Simulation summary

DFT (r2SCAN) gives monoclinic LaNi8Si3 (C2/c) an average partial charge on lanthanum by Bader partitioning of 1.53 e, an average partial charge on nickel by Bader partitioning of -0.28 e and an average partial charge on silicon by Bader partitioning of 0.23 e.
DFT (r2SCAN) predicts that cubic MnIn12 (Im-3) has an average partial charge on manganese by Bader partitioning of 0.36 e and an average partial charge on indium by Bader partitioning of -0.03 e.
DFT (r2SCAN) predicts that Au4Be3 (I4/mmm) has an average partial charge on gold by Bader partitioning of -1.17 e and an average partial charge on beryllium by Bader partitioning of 1.56 e.
DFT (r2SCAN) predicts that cubic VAl12 (Im-3) has an average partial charge on vanadium by Bader partitioning of -0.16 e and an average partial charge on aluminum by Bader partitioning of 0.01 e.
DFT (r2SCAN) gives tetragonal Sc2AuZn (P4/mmm) an average partial charge on scandium by Bader partitioning of 1.56 e, an average partial charge on gold by Bader partitioning of -2.03 e and an average partial charge on zinc by Bader partitioning of -1.10 e.
DFT (r2SCAN) gives orthorhombic Y7Rh20B14 (Fmmm) an average partial charge on yttrium by Bader partitioning of 1.75 e, an average partial charge on rhodium by Bader partitioning of -0.54 e and an average partial charge on boron by Bader partitioning of -0.11 e.
DFT (r2SCAN) gives rock salt YP an average partial charge on yttrium by Bader partitioning of 1.86 e and an average partial charge on phosphorus by Bader partitioning of -1.86 e.
DFT (r2SCAN) gives Hf3Re2Zn (P4/mmm) an average partial charge on hafnium by Bader partitioning of 1.44 e, an average partial charge on rhenium by Bader partitioning of -1.69 e and an average partial charge on zinc by Bader partitioning of -0.94 e.
r²SCAN+rVV10 gives monoclinic Ni3PdTe8 (C2/m) an average partial charge on nickel by Bader partitioning of 0.08 e, an average partial charge on palladium by Bader partitioning of -0.19 e and an average partial charge on tellurium by Bader partitioning of -0.01 e.
DFT (r2SCAN) predicts that MgNiIn4 (I4/mcm) has an average partial charge on magnesium by Bader partitioning of 1.53 e, an average partial charge on nickel by Bader partitioning of -0.87 e and an average partial charge on indium by Bader partitioning of -0.17 e.
r²SCAN+rVV10 gives trigonal SrCaAg2Sb2 (P-3m1) an average partial charge on strontium by Bader partitioning of 1.43 e, an average partial charge on calcium by Bader partitioning of 1.44 e, an average partial charge on silver by Bader partitioning of -0.39 e and an average partial charge on antimony by Bader partitioning of -1.04 e.
DFT (r2SCAN) predicts that Ni2In-type BaH2 has an average partial charge on barium by Bader partitioning of 1.41 e and an average partial charge on hydrogen by Bader partitioning of -0.71 e.
DFT (r2SCAN) predicts that orthorhombic BaCa2Sn (Cmcm) has an average partial charge on barium by Bader partitioning of 0.99 e and an average partial charge on tin by Bader partitioning of -2.64 e.
r²SCAN+rVV10 predicts that monoclinic Ba2CeAg2Se5 (C2/m) has an average partial charge on silver by Bader partitioning of 0.23 e, an average partial charge on barium by Bader partitioning of 1.46 e, an average partial charge on cerium by Bader partitioning of 1.83 e and an average partial charge on selenium by Bader partitioning of -1.04 e.
DFT (r2SCAN) predicts that hexagonal Sr2LaAg6 (P6/mmm) has an average partial charge on strontium by Bader partitioning of 1.39 e, an average partial charge on lanthanum by Bader partitioning of 1.52 e and an average partial charge on silver by Bader partitioning of -0.72 e.
DFT (r2SCAN) gives triclinic TlInAs2O7 (P-1) an average partial charge on thallium by Bader partitioning of 0.85 e, an average partial charge on indium by Bader partitioning of 2.10 e, an average partial charge on arsenic by Bader partitioning of 2.83 e and an average partial charge on oxygen by Bader partitioning of -1.23 e.
DFT (r2SCAN) predicts that CaSbF5 (C2/c) has an average partial charge on calcium by Bader partitioning of 1.70 e, an average partial charge on antimony by Bader partitioning of 2.25 e and an average partial charge on fluorine by Bader partitioning of -0.79 e.
DFT (r2SCAN) gives PdCu4Al5 (P4/mmm) an average partial charge on palladium by Bader partitioning of -1.97 e, an average partial charge on copper by Bader partitioning of -1.39 e and an average partial charge on aluminum by Bader partitioning of 1.51 e.
DFT (r2SCAN) gives VRh2Pt4 (C2/m) an average partial charge on vanadium by Bader partitioning of 1.38 e, an average partial charge on rhodium by Bader partitioning of -0.10 e and an average partial charge on platinum by Bader partitioning of -0.30 e.
r²SCAN+rVV10 predicts that ThBr3Cl (C2/m) has an average partial charge on thorium by Bader partitioning of 2.49 e, an average partial charge on bromine by Bader partitioning of -0.62 e and an average partial charge on chlorine by Bader partitioning of -0.62 e.
r²SCAN+U predicts that monoclinic Mg2WMoO6 (P2_1/c) has an average partial charge on magnesium by Bader partitioning of 1.76 e, an average partial charge on tungsten by Bader partitioning of 2.86 e, an average partial charge on molybdenum by Bader partitioning of 1.98 e and an average partial charge on oxygen by Bader partitioning of -1.39 e.
r²SCAN+U gives Cs2USeBr5 (I4mm) an average partial charge on cesium by Bader partitioning of 0.87 e, an average partial charge on uranium by Bader partitioning of 2.18 e, an average partial charge on selenium by Bader partitioning of -0.80 e and an average partial charge on bromine by Bader partitioning of -0.62 e.
r²SCAN+rVV10 predicts that monoclinic C13H20O5 (P2_1) has an average partial charge on carbon by Bader partitioning of 0.39 e, an average partial charge on hydrogen by Bader partitioning of 0.03 e and an average partial charge on oxygen by Bader partitioning of -1.15 e.
DFT (r2SCAN) gives cubic SrPt6P2 (Pa-3) an average partial charge on strontium by Bader partitioning of 1.48 e, an average partial charge on platinum by Bader partitioning of -0.33 e and an average partial charge on phosphorus by Bader partitioning of 0.24 e.
DFT (r2SCAN) predicts that rhombohedral CaPd4ZnSn2 (R-3m) has an average partial charge on calcium by Bader partitioning of 1.41 e, an average partial charge on palladium by Bader partitioning of -0.67 e, an average partial charge on zinc by Bader partitioning of 0.53 e and an average partial charge on tin by Bader partitioning of 0.38 e.
r²SCAN+rVV10 predicts that Fr3NaCl4 (Amm2) has an average partial charge on francium by Bader partitioning of 0.86 e, an average partial charge on sodium by Bader partitioning of 0.88 e and an average partial charge on chlorine by Bader partitioning of -0.86 e.
DFT (r2SCAN) gives tetragonal In2S3 an average partial charge on indium by Bader partitioning of 1.43 e and an average partial charge on sulfur by Bader partitioning of -0.96 e.
DFT (r2SCAN) predicts that orthorhombic Ca3Si4 (Immm) has an average partial charge on calcium by Bader partitioning of 1.33 e and an average partial charge on silicon by Bader partitioning of -1.00 e.
DFT (r2SCAN) predicts that Mg6InGa (P4/mmm) has an average partial charge on magnesium by Bader partitioning of 1.13 e, an average partial charge on indium by Bader partitioning of -3.20 e and an average partial charge on gallium by Bader partitioning of -3.57 e.
DFT (r2SCAN) predicts that monoclinic Fr3(SO4)2 (C2/m) has an average partial charge on francium by Bader partitioning of 0.93 e, an average partial charge on sulfur by Bader partitioning of 4.06 e and an average partial charge on oxygen by Bader partitioning of -1.36 e.
r²SCAN+U gives triclinic CaLaFeSbO6 (P1) an average partial charge on calcium by Bader partitioning of 1.62 e, an average partial charge on lanthanum by Bader partitioning of 2.17 e, an average partial charge on iron by Bader partitioning of 1.49 e, an average partial charge on antimony by Bader partitioning of 3.01 e and an average partial charge on oxygen by Bader partitioning of -1.38 e.
DFT (r2SCAN) gives tetragonal Hf2Pt9Al (P4/mmm) an average partial charge on hafnium by Bader partitioning of 2.00 e, an average partial charge on platinum by Bader partitioning of -0.68 e and an average partial charge on aluminum by Bader partitioning of 2.09 e.